DFT results

When interstitial H atom in the vicinity of the a-Al$_{2}$O$_{3}$/a-InGa$_{3}$Zn$_{2}$O$_{8}$ interface (distance to interface 2 = 5.7 Å, in a-Al$_{2}$O$_{3}$, CN(O) = 1 at q = +1, CN(Al) = 2 at q = -1, E$_{F}$ - E$_{VBM}$(a-InGa$_{3}$Zn$_{2}$O$_{8}$) = 0, μ referenced to H$_{2}$ molecules) is calculated with HSE06 (remark: one site in one model; not checked against measurements), the defect formation energy in charge state +1 is -3.14 eV and the defect formation energy in charge state 0 is 2.51 eV.

We ran r2SCAN on r2SCAN+rVV10 geometries on a surface Si atom (bonded to 3 N, and to O of the adsorbate; 1.5 Å below the adsorbate-free surface's top heavy atom) beside reacted W(CO)6 (turned into C6H2NO6W (with NH2 from the slab, on Si)) on Si$_{3}$N$_{4}$(0001) (β phase, NH$_{2}$: 6.0 nm⁻², NH: 6.0 nm⁻²) (at a coverage of 0.67/nm²) (remark: other products may be lower) and found that its atoms-in-molecules (AIM) charge on Si in the ground state is 3.11 e and its q$_{Bader}$(Si) with the core hole (hole charge included) is 3.12 e.

When the gas-phase reaction SiMe3(NHSiMe3) + NH3 → SiMe3(NH2) + SiMe3(NH2) is calculated with PBE0-D3(BJ) (remark: not checked against measurements), the ΔH$_{rxn}$ at 298 K is 17.7 kJ mol⁻¹ and the reaction entropy at a temperature of 298 K and a pressure of 1 bar is 39 J/(mol K).

When gaseous SiCpF3⁺ (doublet, cation of: (cyclopentadienyl)trifluorosilane) is calculated with ωB97X-D3(BJ), the max. bond angle F-Si-F is 112 degrees.

We ran r2SCAN+rVV10//rev-vdW-DF2 on SiCl$_{3}$CH$_{2}$CHCH$_{2}$* → CH$_{2}$CHCH$_{2}$* + SiCl$_{3}$* on Ni/Si-terminated NiSi(111) (remark: not checked against measurements) and found that its ΔE$_{rxn}$ (species adsorbed separately) is -1.12 eV.

When gaseous RhH⁻ (anion of: rhodium monohydride) is calculated with ωB97M-V//ωB97X-D3(BJ), the GS spin multiplicity is 2.

When the gas-phase reaction SiCl2(NH3) → SiCl2 + NH3 is calculated with PBE0-D3(BJ) (remark: not checked against measurements), the bond dissociation enthalpy, ΔH_298 is 94.8 kJ mol⁻¹ and the reaction entropy at a temperature of 298 K and a pressure of 1 bar is 139 J/(mol K).

We ran r2SCAN on Si substituting for C (Si$_{\mathrm{C}}$) in W$_{2}$C in P$\bar{3}$1m (lowest-energy inequivalent site) (remark: not checked against measurements) and found that its Si impurity formation energy, referenced to bulk Si and diamond is 3.42 eV.